We ran HSE06-D3(BJ)//r2SCAN+rVV10 with a CCSD(T) cluster correction on the reaction O-MoCl4* + AlHMe2 → O-MoHCl3* + AlMe2Cl (ligand swap with a co-reactant; following O-H* + MoCl5 → O-MoCl4* + HCl; the grafted Mo is bonded to one O of the surface) on α-cristobalite SiO2(101) with 4.9 single silanols per nm² (1.63 nm² cell) (remark: not checked against measurements) and found that its adsorption energy before reaction (negative if bound) is -1.83 eV, its energy change on going from the separated reactants to the separated products is -0.98 eV, its pre-desorption reaction energy, from separated reactants to adsorbed products is -2.17 eV and its desorption energy of the gaseous product is 1.18 eV.

When the etch step F2(g) → F (on a further Si and a further Si) + F (on a further Si), with the surface's Si-Si parted (the first reaction of F2 near the C-Si back bond of (*Si)CF3; once the site has reacted with 2 F2; C in place of the reacting Si atom) on silicon (100) surface in the 2×1 reconstruction with one fluorine atom at each end of every dimer (1.18 nm² supercell) is calculated with RPBE//r2SCAN+rVV10 (remark: not checked against measurements), the reactant adsorption energy (negative if bound) is 0.14 eV and the E_rxn (product minus isolated reactants) is -4.68 eV.